DFT results

formula, case, method, remark, result
Ta(NH3) adsorbed on N-terminated ε-TaN(10-11), -, r²SCAN+rVV10//rev-vdW-DF2, the same calculation in rev-vdW-DF2 missed its lab check, "E_form (ref. Ta(s), NH3(g)) -0.05 eV"
Bi interstitial in a-Al2O3, mean over cells' lowest sites, HSE06 on r²SCAN geometries, not checked against measurements; a learned potential made the glass, (3+/+) transition level above the valence band 2.66 eV; (+/0) donor level above the valence band 3.85 eV; (0/−) acceptor level above the valence band 3.86 eV
"silicon-rich a-SiN:H ([H] = 13 at.%, cell composition Si52N56H16)", "reaction Si-N + NH3 → Si-NH2 + H-N of one molecule with one Si-N bond, mean over 3 typical bonds", r²SCAN+rVV10, "barely checked against measurements; the glass is a bond-switching model; probably about 0.2 eV too low, to judge by coupled cluster on molecules; many such bonds gave no path; at some sites the attacked bond doesn't fully break; at some sites it includes a lasting rearrangement of the glass; at some sites a higher saddle may lie on the way", relative TS energy ΔE_TS (w.r.t. the gas-phase reactant and guest-free glass) 2.51 eV
beta-NiAl, Al-site Cd (Cd_Al), RPBE, not checked against measurements, relaxation volume 7.1 Å3; slope of the defect formation energy versus biaxial strain in the (001) plane (tensile positive) -46 meV/%; strain derivative of the defect formation energy under uniaxial tension along [100] -14 meV/%